Simulation summary

According to r²SCAN, tetragonal lithium cadmium zirconium fluoride (Li2CdZrF8) in I-4, #82 has a rms displacement along one axis at 298 K (Li) of 0.118 Å, a rms displacement along one axis at 298 K (Cd) of 0.088 Å, a rms displacement along one axis at 298 K (Zr) of 0.078 Å and a rms displacement along one axis at 298 K (F) of 0.112 Å.
According to r2SCAN+rVV10, triclinic C4H14F2N2O10P2U2 in P-1, #2 has a rms displacement along one axis at 298 K (N) of 0.151 Å, a rms displacement along one axis at 298 K (H) of 0.207 Å, a rms displacement along one axis at 298 K (U) of 0.109 Å, a rms displacement along one axis at 298 K (C) of 0.150 Å, a rms displacement along one axis at 298 K (P) of 0.117 Å and a rms displacement along one axis at 298 K (O) of 0.152 Å.
According to r²SCAN, monoclinic Ba2GdB2O6Cl in P2_1/m, #11 has a rms displacement along one axis at 298 K (Ba) of 0.102 Å, a rms displacement along one axis at 298 K (Gd) of 0.074 Å, a rms displacement along one axis at 298 K (B) of 0.086 Å, a rms displacement along one axis at 298 K (O) of 0.109 Å and a rms displacement along one axis at 298 K (Cl) of 0.146 Å.
According to r²SCAN, trigonal PtLaSbO6 in P312, #149 has a rms displacement along one axis at 298 K (La) of 0.076 Å, a rms displacement along one axis at 298 K (Pt) of 0.060 Å, a rms displacement along one axis at 298 K (Sb) of 0.062 Å and a rms displacement along one axis at 298 K (O) of 0.086 Å.
According to r²SCAN, cubic magnesium chromium selenide (MgCr2Se4) in Fd-3m, #227 has a rms displacement along one axis at 298 K (Mg) of 0.099 Å, a rms displacement along one axis at 298 K (Cr) of 0.084 Å and a rms displacement along one axis at 298 K (Se) of 0.088 Å.
According to r²SCAN, tetragonal yttrium palladium oxide (YPd2O4) in I4_1/a, #88 has a rms displacement along one axis at 298 K (Y) of 0.070 Å, a rms displacement along one axis at 298 K (Pd) of 0.066 Å and a rms displacement along one axis at 298 K (O) of 0.077 Å.
According to r²SCAN, orthorhombic Pd2Al intermetallic in Pnma, #62 has a rms displacement along one axis at 298 K (Pd) of 0.078 Å and a rms displacement along one axis at 298 K (Al) of 0.088 Å.
At the r²SCAN level, monoclinic AgGeTeO6 in C2/c, #15 shows a rms displacement along one axis at 298 K (Ag) of 0.079 Å, a rms displacement along one axis at 298 K (Ge) of 0.069 Å, a rms displacement along one axis at 298 K (Te) of 0.065 Å and a rms displacement along one axis at 298 K (O) of 0.083 Å.
According to r²SCAN, L21 VCo2Si has a rms displacement along one axis at 298 K (Co) of 0.064 Å, a rms displacement along one axis at 298 K (V) of 0.060 Å and a rms displacement along one axis at 298 K (Si) of 0.066 Å.
According to r2SCAN+U, rhombohedral indium aluminum chromium oxide (In2AlCrO6) in R3, #146 has a rms displacement along one axis at 298 K (In) of 0.061 Å, a rms displacement along one axis at 298 K (Al) of 0.060 Å, a rms displacement along one axis at 298 K (Cr) of 0.054 Å and a rms displacement along one axis at 298 K (O) of 0.067 Å.
According to r²SCAN, orthorhombic zirconium nickel germanide (ZrNiGe) in Pnma, #62 has a rms displacement along one axis at 298 K (Zr) of 0.064 Å, a rms displacement along one axis at 298 K (Ni) of 0.075 Å and a rms displacement along one axis at 298 K (Ge) of 0.067 Å.
At the r²SCAN level, orthorhombic cesium copper fluoride (Cs2CuF4) in Cmce, #64 shows a rms displacement along one axis at 298 K (Cs) of 0.133 Å, a rms displacement along one axis at 298 K (Cu) of 0.120 Å and a rms displacement along one axis at 298 K (F) of 0.142 Å.
At the r2SCAN+rVV10 level, BaSrMgS3 in Pnma shows a rms displacement along one axis at 298 K (Ba) of 0.097 Å, a rms displacement along one axis at 298 K (Sr) of 0.100 Å, a rms displacement along one axis at 298 K (Mg) of 0.096 Å and a rms displacement along one axis at 298 K (S) of 0.100 Å.
At the r2SCAN+U level, NiSbAsO6 in P-31c shows a rms displacement along one axis at 298 K (Ni) of 0.070 Å, a rms displacement along one axis at 298 K (Sb) of 0.057 Å, a rms displacement along one axis at 298 K (As) of 0.055 Å and a rms displacement along one axis at 298 K (O) of 0.069 Å.
At the r2SCAN+rVV10 level, tetragonal strontium selenide (SrSe2) in I4/mcm, #140 shows a rms displacement along one axis at 298 K (Sr) of 0.102 Å and a rms displacement along one axis at 298 K (Se) of 0.105 Å.
According to r²SCAN, BaTb2ZnO5 in Pnma has a rms displacement along one axis at 298 K (Ba) of 0.088 Å, a rms displacement along one axis at 298 K (Tb) of 0.062 Å, a rms displacement along one axis at 298 K (Zn) of 0.073 Å and a rms displacement along one axis at 298 K (O) of 0.085 Å.
At the r²SCAN level, triclinic copper tin fluoride (CuSnF6) in P-1, #2 shows a rms displacement along one axis at 298 K (Cu) of 0.097 Å, a rms displacement along one axis at 298 K (Sn) of 0.091 Å and a rms displacement along one axis at 298 K (F) of 0.126 Å.
According to r2SCAN+rVV10, NpBr3 in P63/m has a rms displacement along one axis at 298 K (Np) of 0.102 Å and a rms displacement along one axis at 298 K (Br) of 0.110 Å.
At the r²SCAN level, SmRhO3 in Pnma shows a rms displacement along one axis at 298 K (Sm) of 0.066 Å, a rms displacement along one axis at 298 K (Rh) of 0.054 Å and a rms displacement along one axis at 298 K (O) of 0.077 Å.
According to r2SCAN+U, orthorhombic potassium barium manganese oxide (KBaMnO4) in Pnma, #62 has a rms displacement along one axis at 298 K (K) of 0.140 Å, a rms displacement along one axis at 298 K (Ba) of 0.100 Å, a rms displacement along one axis at 298 K (Mn) of 0.087 Å and a rms displacement along one axis at 298 K (O) of 0.133 Å.
According to r2SCAN+U, trigonal strontium manganese fluoride (SrMn2F6) in P-31m, #162 has a rms displacement along one axis at 298 K (Sr) of 0.104 Å, a rms displacement along one axis at 298 K (Mn) of 0.106 Å and a rms displacement along one axis at 298 K (F) of 0.138 Å.
At the r²SCAN level, orthorhombic magnesium zinc oxide (MgZnO2) in Pmc2_1, #26 shows a rms displacement along one axis at 298 K (Mg) of 0.080 Å, a rms displacement along one axis at 298 K (Zn) of 0.082 Å and a rms displacement along one axis at 298 K (O) of 0.081 Å.
At the r²SCAN level, monoclinic calcium platinum germanide (Ca2Pt2Ge) in C2/c, #15 shows a rms displacement along one axis at 298 K (Ca) of 0.100 Å, a rms displacement along one axis at 298 K (Pt) of 0.086 Å and a rms displacement along one axis at 298 K (Ge) of 0.092 Å.
At the r²SCAN level, cubic europium platinum silicide (EuPtSi) in P2_13, #198 shows a rms displacement along one axis at 298 K (Eu) of 0.099 Å, a rms displacement along one axis at 298 K (Pt) of 0.088 Å and a rms displacement along one axis at 298 K (Si) of 0.094 Å.